Computed values

According to HSE06 (partly with r2SCAN force constants) + T-matrix and Boltzmann transport, F on O's site in monoclinic ZrO2 in P21/c (threefold O site, charge +1, no free-carrier scattering, averaged over directions) (remark: the same calculation in r2SCAN missed its lab check on dopants that give free carriers; the defect's scattering is probably a little low; the host's anharmonic force constants fit less well than usual) has a defect concentration at which κ_latt(300 K) is 10% below its defect-free value of 3.5e+20 per cm³.

According to HSE06 (partly with r2SCAN force constants) + T-matrix and Boltzmann transport, the Nᵢ defect in 3C-SiC (charge +1, 2 unpaired electrons, no free-carrier scattering) (remark: the same calculation in r2SCAN missed its lab check on dopants that give free carriers; the defect's scattering is probably a little low; leaves out scattering by the defect's spin or reorientation; may not be converged in the phonon mesh; from a small supercell, whose images affect the defect strongly) has a defect concentration at which κ_latt(300 K) is 10% below its defect-free value of 5.5e+18 per cm³ and a defect concentration at which κ_latt(300 K) is 50% below its defect-free value of 9.9e+19 per cm³.

According to r2SCAN + T-matrix and Boltzmann transport, the Alᵢ defect in cubic BN in F-43m (charge +1, no free-carrier scattering) (remark: this method missed its lab check on dopants that give free carriers; the defect's scattering is probably a little low) has a defect concentration at which κ_latt(300 K) is 10% below its defect-free value of 1.7e+18 per cm³ and a defect concentration at which κ_latt(300 K) is 50% below its defect-free value of 2.5e+19 per cm³.

At the PBEsol (partly with r2SCAN force constants) + T-matrix and Boltzmann transport level, the Asᵢ defect in wurtzite AlN (neutral, 1 unpaired electron, averaged over directions) (remark: the same calculation in r2SCAN missed its lab check; leaves out scattering by the defect's spin or reorientation) shows a defect concentration at which κ_latt(300 K) is 10% below its defect-free value of 1.6e+18 per cm³ and a defect concentration at which κ_latt(300 K) is 50% below its defect-free value of 2.8e+19 per cm³.